Computed values

B3LYP-D4/C-PCM run on second transition state in the aqueous oxidation of the Si-Si bond of SiH2(OH)-SiH3 (a cluster model of silicon) by H2O2 with HF, 3 further explicit waters, etchant at 1 mol/L, its parts already together, multistep oxidation; at this point: Si-O forms, Si-Si breaks, O-O breaks and 2 H transfers finished: Si-Si bond distance (bond to the leaving group) = 2.430 angstrom, imag. freq. (abs. value) = 475 1/cm
ωB97X-D3(BJ) run on gas-phase addition Mo((CH3)3CN)2Cl2 + Si2H6 → Mo(SiH3NC(CH3)3)((CH3)3CN)(SiH3)Cl2 finished: length of the broken Si–Si bond at the product geometry = 4.00 angstrom, Mayer bond order of the broken Si–Si bond in the product = 0.00, Mo–Si internuclear separation for the product's new bond = 2.52 angstrom, Mayer bond order of the product's new molybdenum–silicon bond = 0.92, Si–N internuclear separation for the product's new bond = 1.76 angstrom, Mayer bond order of the product's new silicon–nitrogen bond = 0.91
B3LYP-D4/C-PCM run on first transition state in the aqueous cleavage of the Si-Si bond of SiH(OH)-SiH2 in the ring SiH(OH)(SiH2)5 (a cluster model of amorphous silicon) by water, 3 further explicit waters, in pure water, direct path with no adduct; at this point: Si-O forms, Si-Si breaks and H transfer finished: Si-Si bond distance (bond to the leaving group) = 3.590 angstrom, imag. freq. (abs. value) = 39 1/cm, silicon–oxygen separation along the forming bond = 1.687 angstrom, attack angle relative to the bond to the leaving group = 171 degrees
B3LYP-D4/C-PCM run on first transition state of OH⁻-induced aqueous scission of the Si-Si bond in Si(OH)3-SiF3, a silicon cluster model, 3 further explicit waters, etchant at 1 mol/L, associative path; at this point: Si-O forms and 2 H transfers finished: Si-Si bond distance (bond to the leaving group) = 2.364 angstrom, imag. freq. (abs. value) = 156 1/cm, silicon–oxygen separation along the forming bond = 2.227 angstrom, attack angle relative to the bond to the leaving group = 176 degrees
B3LYP-D4/C-PCM run on first transition state in the aqueous cleavage of the Si-Si bond of SiH(SiH3)F-SiH3 (a cluster model of silicon) by water (helped by H3PO4), 3 further explicit waters, etchant at 1 mol/L, associative path; at this point: Si-O forms and H transfer finished: Si-Si bond distance (bond to the leaving group) = 2.347 angstrom, imag. freq. (abs. value) = 140 1/cm, silicon–oxygen separation along the forming bond = 2.119 angstrom, attack angle relative to the bond to the leaving group = 84 degrees
B3LYP-D4/C-PCM run on third transition state in the aqueous cleavage of the Si-Si bond of Si(OH)2-Si on an edge of a ten-atom cage cut from silicon and capped with H, as on a (100) face (a cluster model of silicon) by HF2⁻ with NH4⁺, 3 further explicit waters, etchant at 1 mol/L, its parts already together, associative path; at this point: 3 H transfers finished: Si-Si bond distance (bond to the leaving group) = 4.210 angstrom, imag. freq. (abs. value) = 852 1/cm
B3LYP-D4/C-PCM run on the second intermediate in the aqueous cleavage of the Si-Si bond of SiHF2-SiH3 (a cluster model of silicon) by HF2⁻ with NH4⁺, 3 further explicit waters, etchant at 1 mol/L, its parts already together, associative path; at this point: adduct finished: Si-Si bond distance (bond to the leaving group) = 2.388 angstrom
B3LYP-D4/C-PCM run on first transition state in the aqueous oxidation of the Si-Si bond of SiH(SiH3)(OH)-SiH3 (a cluster model of silicon) by H2O2 with F⁻, 3 further explicit waters, etchant at 1 mol/L, its parts already together, multistep oxidation; at this point: Si-O forms and H transfer finished: Si-Si bond distance (bond to the leaving group) = 2.350 angstrom, imag. freq. (abs. value) = 55 1/cm, silicon–oxygen separation along the forming bond = 2.444 angstrom, attack angle relative to the bond to the leaving group = 81 degrees